{"compound": "HfGeO4 (hafnium germanate)", "space_group": "P4/mmm", "system": "in the unit cell of HfSnO4", "method": "HSE06", "calculated VBM–CBM gap [eV]": 0.00}